DFT results

Within DD-r2SCAN, a pair made of an In substitutional and the Cu interstitial in diamond cubic silicon (Fd-3m, #227) (lowest-energy configuration for each charge state) is found to have a V_rel (q = 0) of 16.5 Å³, a minimum dE_f/dε over defect orientations for biaxial tensile strain in the (001) plane, charge state 0 of -133 meV/%, a (dE_f/dε_∥)_max over orientations, (001) biaxial strain, tension positive, q = 0 of -122 meV/%, a dE_f/dε for uniaxial stress ∥ [110] (ε > 0 in tension, q = 0, min. over orientations) of -62 meV/% and a rate of change of the formation energy with uniaxial-stress tensile strain along [110], q = 0, highest value over orientations of -53 meV/%.
An ordered monolayer of the amine C8H19N (R-NH2 → RNH2*, R = octyl) on unmodified molybdenum (110) was studied in rev-vdW-DF2 (remark: not checked against measurements; a small difference, which magnifies errors), where its reaction energy ΔEr per molecule inserted into the monolayer (from 3.58 to 4.09 molecules/nm², negative if downhill) equals -0.9 eV and its reaction energy ΔEr per molecule inserted into the monolayer (from 4.09 to 4.77 molecules/nm², negative if downhill) equals -1.4 eV.
Within r2SCAN with HSE06 band edges, the As interstitial in alpha-alumina (dopant-favourable growth limit, μ_As − μ_As(elemental) = 0 eV) (remark: a lower state may be missing; not checked against measurements) is found to have an energy of formation for net charge +2 with the electron chemical potential at the VBM of 2.77 eV, an energy of formation for net charge +1 with the electron chemical potential at the VBM of 6.46 eV, an energy of formation for net charge -1 with the electron chemical potential at the VBM of 18.07 eV and an energy of formation for net charge -2 with the electron chemical potential at the VBM of 24.53 eV.
Within RPBE//rev-vdW-DF2, the reaction SiCl3F(a) → SiCl3(a) + F(a) on PtSi(011), Si termination, b < a < c axis convention (remark: the reactant is unbound in this method, so this means little) is found to have an activation barrier relative to the adsorbed reactant of 1.10 eV.